Calculated properties

| crystal | theory | remark | log10 of the maximum achievable doping in cm⁻³ |
|---|---|---|---|
| 10^20.29 cm⁻³ Ga-doped germanium grown at a temperature of 550 °C | Our DFT code (r2SCAN) | in holes, at the solubility limit | 20.71 |
| SnS:Li ([Li] = 10^19.6 cm⁻³, growth temperature 450 °C, anion share 1) | Our DFT code (r2SCAN) | in holes, at the solubility limit | 20.45 |
| ZnTe, doped with 10^17.9 cm⁻³ P, grown at 1000 °C with anion share 0.1 | VASP (PBEsol) | in holes, at the solubility limit | 20.41 |